orthorhombic cadmium diphosphide was studied in DFT (r2SCAN), where its density equals 4.13 g/cm³, its energy above competing phases equals -45 meV/atom and its cohesive energy equals 2.82 eV/atom. In experiments on CdP2 (Pna21), the density is 4.19 g/cm³ (α, single crystal, directly measured density).
Within r2SCAN+U, FeNa₂O₃ (#43) is found to have a density of 3.92 g/cm³.